Task: estimate the r2SCAN+rVV10+SOC result for a neutral Mo-on-W antisite in a sheet of WMoSeTe3 (36-atom cell, from the pure elements) (remark: doubtful: it includes the strain energy of another functional's geometry).
Answer: formation energy -0.7 eV

Q: What does optB86b-vdW give for a neutral C interstitial in In3Sn (space group Pm-3m) (32-atom cell, In-rich) (remark: doubtful: it includes the strain energy of another functional's geometry)?
A: The formation energy is 2.8 eV.

Task: estimate the LAK result for a neutral O interstitial in InAlO2 (space group R-3m) (28-atom cell, from the pure elements) (remark: doubtful: it includes the strain energy of another functional's geometry).
Answer: formation energy 0.0 eV

Task: estimate the LDA result for the Si_P× defect in BSiPN₄ (space group R3) (pure-element reservoirs, 49-atom supercell) (remark: doubtful: it includes the strain energy of another functional's geometry).
Answer: formation energy 0.5 eV

Q: What does PET-OMAD-S (machine-learned potential) give for the V_Ti× defect (site 1 of 3) in HfZrTi₃N₅ (space group I4mm) (pure-element reservoirs, 50-atom supercell)?
A: The formation energy is 2.8 eV.

Q: What does SG4 give for a neutral V vacancy (site 3 of 3) in TaV5C6 (space group C2/m) (36-atom cell, from the pure elements) (remark: doubtful: it includes the strain energy of another functional's geometry)?
A: The formation energy is 5.2 eV.

Task: estimate the r2SCAN result for the Hᵢ× defect in A15 W₃Si (space group Pm-3n) (supercell size: 32 atoms, chemical potential limit: Si-rich).
Answer: formation energy 1.4 eV

Task: estimate the r2SCAN result for a neutral Al vacancy (next to 2 As and 2 P) in Al2B4PAs5 (space group Cm) (36-atom cell, from the pure elements).
Answer: formation energy 1.6 eV

Q: What does r2SCAN+SOC give for the Seᵢ× defect in Nb₃MoS₇Se (space group R3m) (pure-element reservoirs, 36-atom supercell) (remark: doubtful: it includes the strain energy of another functional's geometry)?
A: The formation energy is 2.3 eV.

Q: What does HSE06 give for the V_Li× defect in LiLuNiGe (space group F-43m) (pure-element reservoirs, 32-atom supercell) (remark: doubtful: it includes the strain energy of another functional's geometry)?
A: The formation energy is 0.0 eV.

Q: What does TM give for the V_Al× defect in Sr₂MoAlO₆ (space group Fm-3m) (pure-element reservoirs, 40-atom supercell) (remark: doubtful: it includes the strain energy of another functional's geometry)?
A: The formation energy is 5.5 eV.

Task: estimate the PET-OMAD-S (machine-learned potential) result for the Ir_Mg× defect in MgIrZn (space group C2/m) (pure-element reservoirs, 36-atom supercell).
Answer: formation energy 2.1 eV

Task: estimate the HSE06 result for the V_Ni× defect (site 2 of 2) in MgNi₂AsO₆ (space group R3) (pure-element reservoirs, 40-atom supercell) (remark: doubtful: it includes the strain energy of another functional's geometry).
Answer: formation energy 4.3 eV

Q: What does HSE06 give for the V_Ge× defect (4-fold site) in Sr₂Pt₄NiGe₃ (space group P-4m2) (pure-element reservoirs, 30-atom supercell) (remark: doubtful: it includes the strain energy of another functional's geometry)?
A: The formation energy is 1.9 eV.

Task: estimate the PBEsol result for the V_H× defect in a sheet of LuHCl (pure-element reservoirs, 24-atom supercell).
Answer: formation energy 0.9 eV

Task: estimate the PET-OMat-S (machine-learned potential) result for the As_Ga× defect (next to 4 Sb) in Ga₂Al₅As₂Sb₅ (space group R3m) (pure-element reservoirs, 42-atom supercell).
Answer: formation energy 1.4 eV

Q: What does r2SCAN+rVV10 give for the Ru_Co× defect (next to 9 Co and 3 Ru) in RuCo₂Ni (space group P3m1) (pure-element reservoirs, 36-atom supercell) (remark: doubtful: it includes the strain energy of another functional's geometry)?
A: The formation energy is 0.1 eV.

Task: estimate the PBEsol result for the V_Si× defect (4-fold site) in CaZrFe₄Si₄ (space group P4/mmm) (pure-element reservoirs, 40-atom supercell).
Answer: formation energy 3.4 eV

Task: estimate the MACE-MPA-0 (machine-learned potential) result for the Oᵢ× defect in Hf₂Zr₂TaS₁₀ (space group P-3m1) (pure-element reservoirs, 45-atom supercell) (remark: doubtful: it includes the strain energy of another functional's geometry).
Answer: formation energy -1.0 eV

Q: What does MS-B86bl give for the V_Se× defect (site 1 of 2) in Zn₄S₃Se (space group Cm) (pure-element reservoirs, 32-atom supercell) (remark: doubtful: it includes the strain energy of another functional's geometry)?
A: The formation energy is 3.2 eV.

Task: estimate the r2SCAN result for a neutral O interstitial in Mg14GaSn (space group P4/mmm) (32-atom cell, from the pure elements).
Answer: formation energy -4.2 eV

Q: What does r2SCAN+rVV10 give for the V_Ni× defect in sigma-Ni₂P₂O₇ (pure-element reservoirs, 44-atom supercell) (remark: not the ground state; doubtful: it includes the strain energy of another functional's geometry)?
A: The formation energy is 4.9 eV.

Task: estimate the SevenNet-0 (machine-learned potential) result for the Sn_Ti× defect in ScTiSnN (space group P-3m1) (pure-element reservoirs, 32-atom supercell).
Answer: formation energy 3.4 eV

Task: estimate the MACE-MPA-0 (machine-learned potential) result for a neutral Cd vacancy (site 1 of 3) in Mg2Cd3Se2Te3 (space group Imm2) (30-atom cell, from the pure elements).
Answer: formation energy 1.7 eV